Calculated properties

- gas-phase reaction Hf(CH3O)(MeCp)2(CH3) + Si(OH)(NH2)3 → Hf(OSi(NH2)3)(MeCp)2(CH3) + CH3OH, second reactant: a molecular model of a silanol on nitride; surface modeled: silicon nitride: ωB97M-V//ωB97X-D3(BJ) (remark: not checked against measurements) activation enthalpy at 298 K (from separated reactants, singlet path) -10.6 kJ/mol
- amorphous In-Ga oxide (In:Ga = 1:5), H atom (neighbours Ga at 1.57 Å (which has 3 O), Ga at 1.76 Å (4 O); nearest O at 2.29 and 2.52 Å) at an O vacancy holding one H (charge 0; as H on metal; the missing O was bonded to 3 Ga; nearest metals Ga at 1.7 Å, Ga at 1.8 Å, Ga at 2.2 Å, Ga at 3.4 Å and Ga at 3.5 Å): LAK on r2SCAN geometries (remark: not checked against measurements; a learned potential made the glass; it may ionize in a larger cell; this form is never the stable one in HSE06) isotropic ¹H hyperfine coupling 14 MHz, principal ¹H hyperfine value (smallest in size) 12.5 MHz, principal ¹H hyperfine value (middle in size) 12.7 MHz, principal ¹H hyperfine value (largest in size) 16.7 MHz